Calculations on a supported W_2 cluster on bare NiAl(110) (most stable of the structures adsorbed flat) with r2SCAN+rVV10 yield a shortest W-W distance within the cluster of 2.22 Å, a shortest distance to a surface Ni atom of 2.40 Å, a net Bader charge on the cluster of -0.85 e, a net Hirshfeld spin moment on the cluster of 0.0 μB and an adhesion energy against the free cluster frozen in this shape (positive if bound) of 6.35 eV.